Calculated properties

| Compound | Case | Theory | Remark | 0 K thermochemical threshold energy [eV] |
|---|---|---|---|---|
| gas-phase electron-impact dissociative ionization TaI3 + e⁻ → I⁺ + TaI2 + 2e⁻ | - | PBE0-D3(BJ)//ωB97X-D3(BJ) | not checked against measurements; includes a large, rough spin-orbit shift; a ground state's spin is unsure | 13.75 |
| loss of Cl⁻ from InOCl on gas-phase electron attachment to leave neutral InO | - | r²SCAN-D4//ωB97X-D3(BJ) | not checked against measurements | -0.25 |
| the gas-phase dissociative ionization e⁻ + MoF5Cl → MoF4Cl⁺ + F + 2 e⁻ | - | PBE0-D3(BJ)//ωB97X-D3(BJ) | not checked against measurements | 13.06 |
| ion-pair production in the gas phase (e + RhOBr2 → RhBr2⁺ + O⁻ + e) | - | PBE0-D3(BJ)//ωB97X-D3(BJ) | not checked against measurements; a ground state's spin is unsure | 11.64 |
| dissociative attachment of a free electron to an isolated AlBr molecule producing Al and Br⁻ | - | r²SCAN-D4//ωB97X-D3(BJ) | not checked against measurements | 1.17 |
| ion-pair production in the gas phase (e + GaOBr → GaO⁺ + Br⁻ + e) | - | ωB97M-V//ωB97X-D3(BJ) | not checked against measurements; unsure, as CCSD(T) disagrees | 9.57 |
| reaction TaCl3Br2(g) + e⁻ → TaCl2Br2⁻(g) + Cl(g) | - | PBE0-D3(BJ)//ωB97X-D3(BJ) | not checked against measurements | 1.66 |
| reaction SiBrI(g) + e⁻ → SiBr⁻(g) + I(g) | - | B2GP-PLYP-D3(BJ)//ωB97X-D3(BJ) | not checked against measurements | 1.61 |
| gas-phase dissociative ionization e⁻ + GaMe(OH2) → Ga(OH2)⁺ + CH3 + 2 e⁻ | - | B2GP-PLYP-D3(BJ)//ωB97X-D3(BJ) | not checked against measurements | 7.72 |
| gas-phase dissociative ionization e⁻ + Cu(OtBu) → Cu⁺ + OtBu + 2 e⁻ | - | B2GP-PLYP-D3(BJ)//ωB97X-D3(BJ) | not checked against measurements | 10.54 |
| gas-phase dissociative ionization e⁻ + HfCpF2 → HfCpF + F⁺ + 2 e⁻ | - | B2GP-PLYP-D3(BJ)//ωB97X-D3(BJ) | not checked against measurements | 24.16 |
| dissociative attachment of a free electron to an isolated CrF molecule producing Cr and F⁻ | - | CCSD(T)//ωB97X-D3(BJ) | not checked against measurements | 1.69 |
| gas-phase electron–AlHF collision process yielding the AlH⁺ fragment ion, a neutral F atom and 2 free electrons | - | ωB97M-V//ωB97X-D3(BJ) | not checked against measurements | 13.32 |
| gas-phase dissociative electron attachment e⁻ + Mo(NtBu)2Br → Mo(NtBu)Br + NtBu⁻ | - | r²SCAN-D4//ωB97X-D3(BJ) | not checked against measurements | 4.14 |
| production of OH⁻ plus CF3 by dissociative attachment of a free electron to vapor-phase CF3OH | parent molecule: trifluoromethanol | PBE0-D3(BJ)//ωB97X-D3(BJ) | not checked against measurements | 3.13 |
| gas-phase dissociative ionization e⁻ + Hf(MeCp)(NMe2) → Hf(NMe2)⁺ + MeCp + 2 e⁻ | - | ωB97M-V//ωB97X-D3(BJ) | not checked against measurements; a ground state's spin is unsure; spin-contaminated | 10.03 |
| gas-phase dissociative electron attachment e⁻ + Ni(CO)2(py) → Ni(CO)(py)⁻ + CO | py: pyridine | PBE0-D3(BJ)//ωB97X-D3(BJ) | not checked against measurements; the double hybrid and the other functionals disagree | 0.58 |
| ion-pair dissociation of gaseous Co(SiCl3) into Co⁺ and SiCl3⁻ by electron impact | - | ωB97M-V//ωB97X-D3(BJ) | not checked against measurements | 7.08 |
| ion-pair production in the gas phase (e + GeF2I2 → GeFI2⁺ + F⁻ + e) | - | ωB97M-V//ωB97X-D3(BJ) | not checked against measurements | 9.70 |
| the gas-phase dissociative ionization e⁻ + PtI → Pt⁺ + I + 2 e⁻ | - | CCSD(T)//ωB97X-D3(BJ) | not checked against measurements; includes a large, rough spin-orbit shift | 11.35 |
| the gas-phase dissociative ionization e⁻ + ZrF4(NMe3) → ZrF4⁺ + NMe3 + 2 e⁻ | - | ωB97M-V//ωB97X-D3(BJ) | not checked against measurements | 14.97 |
| gas-phase dissociative electron attachment e⁻ + MgCl(OEt) → Mg(OEt)⁻ + Cl | - | PBE0-D3(BJ)//ωB97X-D3(BJ) | not checked against measurements | 3.47 |
| reaction CoCl(OH)(g) + e⁻ → Co(OH)⁻(g) + Cl(g) | - | B2GP-PLYP-D3(BJ)//ωB97X-D3(BJ) | not checked against measurements | 3.36 |
| gas-phase dissociative ionization e⁻ + Pd(allyl)(NH2) → Pd(allyl) + NH2⁺ + 2 e⁻ | - | r²SCAN-D4//ωB97X-D3(BJ) | not checked against measurements | 14.13 |
| ion-pair production in the gas phase (e + GaCl2Br → GaClBr⁺ + Cl⁻ + e) | - | PBE0-D3(BJ)//ωB97X-D3(BJ) | not checked against measurements | 8.50 |
| gas-phase electron–AsHI collision process yielding the AsI⁺ fragment ion, a neutral H atom and 2 free electrons | - | CCSD(T)//ωB97X-D3(BJ) | not checked against measurements | 11.10 |
| gas-phase electron-impact dissociative ionization VO(NH2)2 + e⁻ → O⁺ + V(NH2)2 + 2e⁻ | - | ωB97M-V//ωB97X-D3(BJ) | not checked against measurements | 20.17 |
| dissociative electron capture by gaseous Si(CF3)2 to form the Si(CF3)⁻ anion and neutral CF3 | - | PBE0-D3(BJ)//ωB97X-D3(BJ) | not checked against measurements | 0.83 |
| gas-phase dissociative ionization e⁻ + SiMe3(dmp) → SiMe3⁺ + dmp + 2 e⁻ | dmp: 3-dimethylaminopropyl | ωB97M-V//ωB97X-D3(BJ) | not checked against measurements | 9.95 |
| gas-phase dissociative electron attachment e⁻ + BCl2(OEt) → BCl2 + OEt⁻ | - | r²SCAN-D4//ωB97X-D3(BJ) | not checked against measurements | 3.93 |
| gas-phase ion-pair formation e⁻ + HfCp(NH2) → Hf(NH2)⁺ + Cp⁻ + e⁻ | - | ωB97M-V//ωB97X-D3(BJ) | not checked against measurements; spin-contaminated | 8.78 |
| gas-phase ion-pair formation e⁻ + Hf(NH2)2(NMe2) → Hf(NH2)(NMe2)⁺ + NH2⁻ + e⁻ | - | r²SCAN-D4//ωB97X-D3(BJ) | not checked against measurements | 9.74 |